## NbGaO<sub>3</sub> (space group P2<sub>1</sub>/c)
r2SCAN meta-GGA results
density ρ: 5.30 g/cm3
decomposition energy ΔE<sub>d</sub> (compound minus competing phases): 27 meV atom⁻¹
cohesive energy E<sub>c</sub>: 5.92 eV/atom

## Mg<sub>5</sub>CBi<sub>2</sub> (space group P-3m1)
r2SCAN+rVV10 results
density ρ: 4.60 g/cm3
decomposition energy ΔE<sub>d</sub> (compound minus competing phases): 83 meV atom⁻¹
cohesive energy E<sub>c</sub>: 2.85 eV/atom
DOS at the Fermi level: 0.18 per eV per atom

## Mn<sub>3</sub>Se<sub>2</sub>S (space group Pmmn)
r2SCAN+rVV10 results
density ρ: 5.30 g/cm3
decomposition energy ΔE<sub>d</sub> (compound minus competing phases): 7 meV atom⁻¹
cohesive energy E<sub>c</sub>: 4.12 eV/atom

## CrTc2O2F7 (space group C2/c)
r2SCAN+U results
density ρ: 4.56 g/cm3
decomposition energy ΔE<sub>d</sub> (compound minus competing phases): 3 meV atom⁻¹

## Al<sub>2</sub>CaSiC<sub>3</sub> (space group Pnma)
r2SCAN meta-GGA results
density ρ: 3.07 g/cm3
decomposition energy ΔE<sub>d</sub> (compound minus competing phases): 134 meV atom⁻¹
cohesive energy E<sub>c</sub>: 5.46 eV/atom

## WLa<sub>2</sub>O<sub>5</sub> (space group P-1)
r2SCAN meta-GGA results
density ρ: 7.27 g/cm3
decomposition energy ΔE<sub>d</sub> (compound minus competing phases): 126 meV atom⁻¹
cohesive energy E<sub>c</sub>: 6.86 eV/atom

## Pt<sub>2</sub>Se (space group P2<sub>1</sub>/m)
r2SCAN+rVV10 results
density ρ: 14.25 g/cm3
decomposition energy ΔE<sub>d</sub> (compound minus competing phases): 82 meV atom⁻¹
cohesive energy E<sub>c</sub>: 5.17 eV/atom
DOS at the Fermi level: 0.77 per eV per atom

## TiCuO<sub>3</sub> (space group P1)
r2SCAN+U results
density ρ: 5.21 g/cm3
decomposition energy ΔE<sub>d</sub> (compound minus competing phases): 83 meV atom⁻¹

## Ru<sub>2</sub>CoS<sub>6</sub> (space group P6<sub>3</sub>/mcm)
r2SCAN+rVV10 results
density ρ: 5.07 g/cm3
decomposition energy ΔE<sub>d</sub> (compound minus competing phases): 311 meV atom⁻¹
cohesive energy E<sub>c</sub>: 4.44 eV/atom
DOS at the Fermi level: 0.19 per eV per atom

## Ti3VN4 (space group Pm-3m)
DFT (PBEsol) results
density ρ: 5.71 g/cm3
decomposition energy ΔE<sub>d</sub> (compound minus competing phases): 57 meV atom⁻¹
DOS at the Fermi level: 0.42 per eV per atom

## CmPS<sub>3</sub> (space group I-42m)
r2SCAN+rVV10 results
density ρ: 5.39 g/cm3
decomposition energy ΔE<sub>d</sub> (compound minus competing phases): 173 meV atom⁻¹
cohesive energy E<sub>c</sub>: 4.53 eV/atom

## ZnBaO (space group I4/mmm)
r2SCAN meta-GGA results
density ρ: 6.33 g/cm3
decomposition energy ΔE<sub>d</sub> (compound minus competing phases): 69 meV atom⁻¹
cohesive energy E<sub>c</sub>: 3.92 eV/atom
DOS at the Fermi level: 0.10 per eV per atom